| Compound | Case | Functional | Remark | Result |
|---|---|---|---|---|
| β-Si3N4(0001) (initially 6.0 F/nm² + 6.0 NH/nm²) after 2.0 (N → 3 F) exchanges per nm² | reaction N(surface) + 3 HF(g) → 3 F(surface) + NH3(g), cell area 1.50 nm² | rev-vdW-DF2//r2SCAN+rVV10 | not checked against measurements; a rebuilt layer, which a real surface needn't reach | mean ΔE_rxn from zero up to this coverage -2.30 eV; coverage-averaged reaction energy, 1.3 nm⁻² → this coverage -2.77 eV |
| initially bare monoclinic HfO2(-111), after adsorbing 6.9 HBr per nm² | reaction HBr(g) → HBr(surface, split or whole), 1.31 nm² cell | r2SCAN+rVV10 | not checked against measurements; a rebuilt layer, which a real surface needn't reach | mean ΔE_rxn from zero up to this coverage -1.47 eV; coverage-averaged reaction energy, 5.3 nm⁻² → this coverage -0.64 eV |
| H/Si(111), coverage 7.8 H nm⁻², adsorbed on the clean 2×2 adatom/rest-atom reconstruction | reaction H(g) → H(surface), cell area 1.53 nm² | HSE06//r2SCAN+rVV10 | r2SCAN+rVV10 missed its lab check on metals; a rebuilt layer, which a real surface needn't reach | mean ΔE_rxn from zero up to this coverage -3.24 eV |
| initially bare Cu(111), after adsorbing 1.5 H per nm² | reaction 1/2 H2(g) → H(surface), 0.66 nm² cell | rev-vdW-DF2//r2SCAN+rVV10 | r2SCAN+rVV10 missed its lab check | mean ΔE_rxn from zero up to this coverage -0.20 eV |
| initially bare Al(111), after adsorbing 4.8 O per nm² | reaction 1/2 O2(g) → O(surface), 0.83 nm² cell | r2SCAN+rVV10 | this method missed its lab check | mean ΔE_rxn from zero up to this coverage -4.83 eV; coverage-averaged reaction energy, 3.6 nm⁻² → this coverage -4.93 eV |
| AlN(10-10), with one OH on each top Al and one H on each top N, after adsorbing 2.2 HF per nm² | reaction HF(g) → HF(surface, split or whole), 0.93 nm² cell | r2SCAN+rVV10 | not checked against measurements; a rebuilt layer, which a real surface needn't reach; the starting surface has a lower form | mean ΔE_rxn from zero up to this coverage -2.17 eV; coverage-averaged reaction energy, 1.1 nm⁻² → this coverage -1.87 eV |
| rearranged configuration of the OH-covered amorphous SiO2 surface after exchange of 1.4 OH groups per nm² for F | reaction OH(surface) + HF(g) → F(surface) + H2O(g), cell area 1.45 nm² | RPA@PBEsol//r2SCAN+rVV10 | not checked against measurements; one patch of a glass that a learned potential made | mean ΔE_rxn from zero up to this coverage -0.37 eV |
| Ge(100) slab with N surface coverage of 6.3 atoms per square nanometre, built from the bare p(2×2) surface with buckled dimers | reaction NH3(g) → N(surface) + 3/2 H2(g), cell area 1.28 nm² | r2SCAN+rVV10 | this method missed its lab check on metals; a rebuilt layer, which a real surface needn't reach | mean ΔE_rxn from zero up to this coverage 1.11 eV |
| initially bare Ir(111), after adsorbing 11.8 F per nm² | reaction HF(g) → F(surface) + 1/2 H2(g), 0.76 nm² cell | RPBE//r2SCAN+rVV10 | r2SCAN+rVV10 missed its lab check | mean ΔE_rxn from zero up to this coverage 0.65 eV |
| initially clean Mo(100) after adsorption of 5.1 S atoms per nm² | reaction S(g) → S(surface), cell area 0.79 nm² | rev-vdW-DF2//r2SCAN+rVV10 | r2SCAN+rVV10 missed its lab check; r2SCAN+rVV10's magnetism here may be an artefact | mean ΔE_rxn from zero up to this coverage -6.76 eV |
| initially bare W(110), after adsorbing 7.1 O per nm² | reaction O(g) → O(surface), 0.85 nm² cell | r2SCAN+rVV10 | this method missed its lab check | mean ΔE_rxn from zero up to this coverage -7.36 eV |